Simulation summary

At the RPA@r2SCAN level, CuNiP [F-43m] shows a ΔH_f of -0.18 eV atom⁻¹. According to LDA, monoclinic ReSeTe [Pm] (remark: doubtful: it includes the strain energy of another functional's geometry) has a ΔH_f of -0.06 eV atom⁻¹. At the r2SCAN level, Al3BN2P2 [P-4m2] shows a ΔH_f of -0.91 eV atom⁻¹. According to LAK, tetragonal RbCdAs [P4/nmm] has a ΔH_f of -0.53 eV atom⁻¹. According to r2SCAN, Sc4GaPS2 [P2/m] has a ΔH_f of -1.65 eV atom⁻¹. According to PET-MAD-S 1.6 (machine-learned potential), SrCaNCl [P63mc] has a ΔH_f of -1.75 eV atom⁻¹. According to PBEsol, monoclinic Ca5MgLa4 [P2/m] has a ΔH_f of 0.03 eV atom⁻¹. According to PET-OMAD-S (machine-learned potential), orthorhombic In4AlP4Bi [Imm2] has a ΔH_f of -0.18 eV atom⁻¹. According to AM05, cubic Pt7Au [Fm-3m] has a ΔH_f of 0.03 eV atom⁻¹. At the PBEsol level, Pd4SiGe [Imma] shows a ΔH_f of -0.60 eV atom⁻¹. According to PBEsol, CaRhNiSi2 [I-4m2] has a ΔH_f of -0.82 eV atom⁻¹. According to LDA, orthorhombic CoNi5 [Cmmm] (remark: doubtful: it includes the strain energy of another functional's geometry) has a ΔH_f of 0.02 eV atom⁻¹.